Computed values

compound; system; functional; remark; result
Ge dangling bond (backed by two Si and one Ge) with N in place of the Ge near the interface of SiO2 on relaxed Si0.25Ge0.75(001); 1.4 Å into the Si0.25Ge0.75 from interface 1; HISS; "one site in one model; not checked against measurements"; passivation reaction energy (negative if exothermic) exchanging atoms with N2 molecules and Ge (Fermi level at mid-gap of Si0.25Ge0.75) -0.40 eV
nitrogen replacing a dangling-bond germanium atom back-bonded to three germanium atoms close to the Ge(001)–SiO2 interface; 1.0 Å into the Ge from interface 2; r2SCAN; "one site in one model; not checked against measurements"; passivation reaction energy (negative if exothermic) exchanging atoms with N2 molecules and Ge (Fermi level at mid-gap of Ge) 1.00 eV